First-principles data

Formula & Symmetry & Method & Remark & Heat of formation [eV per atom] & experiment \\
\hline
HfPd$_2$Si & P6$_3$/mmc & PET-MAD-S 1.6 (machine-learned potential) & - & -0.77 & - \\
Sc$_2$RuP & Amm2 & BEEF-vdW & - & -0.91 & - \\
RuPtP & F-43m & LDA & - & -0.50 & - \\
Cd$_3$HgZn$_3$Se$_7$ & R3m & LDA & - & -0.52 & - \\
Zr$_4$Cr & R-3m & PBEsol & - & 0.13 & - \\
Y2Ag4Ga3Si & Amm2 & PBEsol & - & -0.44 & - \\
Sb$_4$AsPS$_4$ & Cm & LDA & doubtful: it includes the strain energy of another functional's geometry & -0.22 & - \\
B$_5$As$_2$P$_3$ & R3m & r2SCAN+D3(BJ)-ATM & doubtful: it includes the strain energy of another functional's geometry & -0.33 & - \\
Ga6PAs2Sb3 & P3m1 & r2SCAN & - & -0.30 & - \\
Sc3Pd2Au & P4/mmm & r2SCAN+rVV10 & - & -0.91 & - \\
TiAg$_2$ & P4/nmm & HSE06 & - & -0.03 & - \\
K2Li2TiTe4 & C222 & rev-vdW-DF2 & - & -0.98 & - \\
ScHf5 & P-62m & RPA@r2SCAN & - & 0.00 & - \\
Ti2MoAlC2 & P3m1 & PBEsol & - & -0.66 & - \\
Na3Nb2BiO9 & P-3m1 & LAK & doubtful: it includes the strain energy of another functional's geometry & -2.15 & - \\
TaSi$_4$C$_5$ & P3m1 & OFR2 & - & -0.12 & - \\
Cs$_2$SrMnI$_2$Br$_4$ & I4/mmm & HSE06 & - & -1.81 & - \\
Al$_7$As$_5$Sb$_2$ & I-4m2 & r2SCAN & - & -0.50 & - \\
Cu$_2$CdSnTe$_3$S & Cm & WC & doubtful: it includes the strain energy of another functional's geometry & -0.22 & - \\
CaYAsS & R3m & LDA & - & -2.00 & - \\
Sn$_3$GeSi$_2$ & Imm2 & PBEsol & - & 0.12 & - \\
Sc$_2$InAlN$_4$ & P2/m & PBEsol & - & -1.26 & - \\
NbTi$_3$C$_4$ & Pmmm & HSE06 & doubtful: it includes the strain energy of another functional's geometry & -0.97 & - \\
CuNiSn & P4$_2$/mmc & PET-OMat-S (machine-learned potential) & - & -0.09 & - \\
Sr3Ga2SnGe & Imm2 & BLYP & - & -0.67 & - \\
Hf$_4$TeSe$_3$ & I4mm & HSE06+D3(BJ) & - & -1.21 & - \\
MgLa$_2$Y & P4/mmm & OFR2 & - & 0.00 & - \\
BaGeF6 & R-3 & optPBE-vdW & - & -3.20 & - \\
magnesium orthogermanate (Mg$_2$GeO$_4$) & Imma & vdW-DF-cx & doubtful: it includes the strain energy of another functional's geometry & -2.42 & - \\
RbInAsH & P3m1 & WC & - & -0.32 & - \\
diphosphorus trisulfide (P$_2$S$_3$) & P-1 & PET-OMat-S+D3(BJ) (machine-learned potential) & - & -0.23 & P2S3 (phase not stated): formation enthalpy -19.2 kcal/mol, or -0.167 eV/atom (298 K) \\
Cd$_2$HgZnS$_4$ & Amm2 & r2SCAN & - & -0.70 & - \\